Calculated properties

According to r2SCAN, Ca on Ga's site next to Sn on Ga's site in wurtzite GaN (P63mc) (charge 0) (remark: such values missed their lab check) has an initial-state N 1s binding-energy shift from the perfect crystal (one atom 1.3 Å from the defect's centre) of -0.40 eV, an initial-state N 1s binding-energy shift from the perfect crystal (one atom 2.3 Å from the defect's centre) of -0.92 eV, an initial-state N 1s binding-energy shift from the perfect crystal (mean over 2 atoms 2.6 Å from the defect's centre) of 0.46 eV, an initial-state N 1s binding-energy shift from the perfect crystal (one atom 3.3 Å from the defect's centre) of -1.14 eV, an initial-state N 1s binding-energy shift from the perfect crystal (one atom 3.4 Å from the defect's centre) of -1.15 eV and an initial-state N 1s binding-energy shift from the perfect crystal (one atom 3.6 Å from the defect's centre) of 0.39 eV.

According to r2SCAN, a complex of substitutional B on the Al site and substitutional Be on the Al site in wurtzite aluminum nitride (in the q = -1 charge state) (remark: such values missed their lab check) has an initial-state N 1s binding-energy shift from the perfect crystal (one atom 1.0 Å from the defect's centre) of -0.55 eV, an initial-state N 1s binding-energy shift from the perfect crystal (one atom 2.3 Å from the defect's centre, the lower in value of 2 sorts there) of -0.24 eV, an initial-state N 1s binding-energy shift from the perfect crystal (one atom 2.3 Å from the defect's centre, the higher in value of 2 sorts there) of -0.16 eV, an initial-state N 1s binding-energy shift from the perfect crystal (mean over 2 atoms 2.4 Å from the defect's centre) of -0.94 eV, an initial-state N 1s binding-energy shift from the perfect crystal (one atom 3.1 Å from the defect's centre) of -0.14 eV and an initial-state N 1s binding-energy shift from the perfect crystal (one atom 3.2 Å from the defect's centre) of -0.82 eV.